| Compound | Space group | Method | Elastic modulus c44 [GPa] | Elastic modulus c55 [GPa] | Elastic modulus c66 [GPa] |
|---|---|---|---|---|---|
| C3H7NS | P212121, orthorhombic | r2SCAN+rVV10 | 2.4 | 6.8 | 10.0 |